According to r2SCAN with semicore states, a Ga atom (bonded to 5 O at 1.86 to 2.09 Å) in amorphous In-Ga-Zn oxide (In:Ga:Zn = 1:4:1) (defect-free, quenched sample 6) (remark: such values missed their lab check; a learned potential made the glass) has a quadrupole coupling C_Q of ⁷¹Ga of 21.2 MHz.